compound & symmetry & case & functional & remark & formation enthalpy [eV per atom] & measured \\
\hline
CoGe & Pnma & - & PBEsol & - & -0.28 & - \\
Pt2InGaSi2 & P-4m2 & 1 + 1 superlattice & HSE06 & doubtful: it includes the strain energy of another functional's geometry & -0.59 & - \\
Ag₂AlInSe₄ & #6 & 1/1 SL & HSE06 & doubtful: it includes the strain energy of another functional's geometry & -0.57 & - \\
scheelite-type strontium molybdate & - & - & r2SCAN & - & -2.81 & formation enthalpy = -1561.1 kJ/mol (298 K) \\